Computed values

N(CH3)3 adlayer on the Rh(111) surface, 1.01 nm² cell; optB88-vdW//rev-vdW-DF2 (remark: at best metastable in rev-vdW-DF2); integral adsorption energy per adsorbate at 4.0 nm⁻² (negative if bound): -0.78 eV
the reaction MoO2(NH2)Cl2* → MoO2(NH)Cl2* + H* on Mo/N-terminated β-Mo2N(001); harmonic transition-state theory on optB88-vdW//rev-vdW-DF2 (remark: the same calculation in rev-vdW-DF2 missed its lab check on barriers); log10 of the forward rate coefficient in s⁻¹ at 200 °C: -2.0; log10 of the forward rate coefficient in s⁻¹ at 300 °C: 0.7; log10 of the forward rate coefficient in s⁻¹ at 400 °C: 2.7; common logarithm of the rate constant of the back reaction in s⁻¹ per site, at 300 °C and unit coverages: 2.7
zb-Al0.67Sc0.33N supercell with Be substituted at 12.5% of the cation positions and 4.17% of the N positions emptied to compensate, stress-free, one quasi-random Al26Sc16Be6N46 cell; DFT-r2SCAN (remark: not checked against measurements); energy relative to the wurtzite phase: 97.1 meV per formula unit
amorphous In2O3, In atom (bonded to 5 O; 2.90 Å from the defect) at an O vacancy holding one H (charge +1; as H on metal; the missing O was bonded to 3 In; nearest metals In at 1.9 Å, In at 2.0 Å, In at 2.9 Å, In at 3.6 Å and In at 3.7 Å); LAK on r2SCAN geometries (remark: such values missed their lab check, which had only other elements; a learned potential made the glass); ¹¹⁵In nuclear quadrupole coupling constant (C_Q): -260 MHz
amorphous gallium zinc oxide with an atomic Ga:Zn ratio of 5:1, Zn atom (bonded to 3 O; to 4 O without the defect; 3.23 Å from the defect) at an O vacancy holding two H (charge +2; as one H on metal and a hydroxyl; the missing O was bonded to 2 Ga and 2 Zn; nearest metals Ga at 1.8 Å, Zn at 2.2 Å, Ga at 2.3 Å, Zn at 2.5 Å and Ga at 3.2 Å); DFT-r2SCAN (remark: not checked against measurements; a learned potential made the glass; without the cell's charged background, about 0.2 eV higher per unit of positive charge; with the core hole its sign may differ); initial-state Zn 1s core-level shift (CLS) from the mean Zn binding energy in the defect-free film: 0.78 eV; initial-state Zn 1s core-level binding energy shift relative to the same atom in the defect-free structure: 0.67 eV
amorphous form of InGaZnO4, Zn atom (neighbours O at 1.90, 2.11, 2.12, 2.14 and 2.18 Å; nearest metal Ga at 2.82 Å), defect-free, quenched sample 2; DFT-r2SCAN (remark: not checked against measurements; a learned potential made the glass); initial-state Zn 1s core-level shift (CLS) from the mean Zn binding energy in the defect-free film: 0.04 eV
the Σ25 (430)[001] symmetric tilt grain boundary in fcc Au; DFT-r2SCAN (remark: this method missed its lab check; may depend on the cell's size); GBE: 0.291 J m-2; excess volume per unit area: 0.26 Å
amorphous hydrogenated silicon nitride (SiN:H) with 20 atomic percent hydrogen (simulation cell Si44N62H26), one Ne atom, at one cell's bottleneck, in a ring of 6 Si and 6 N atoms, centred 1.18 Å from the nearest atom of the undisturbed glass, closest contact Ne to H 1.85 Å; rev-vdW-DF2 on r2SCAN+rVV10 geometries (remark: not checked against measurements; the glass is a bond-switching model); percolation barrier for permeation through the glass, measured from the free gas: 2.02 eV; diffusion barrier (highest point on the lowest-barrier path through the glass, relative to the lowest-energy site): 2.14 eV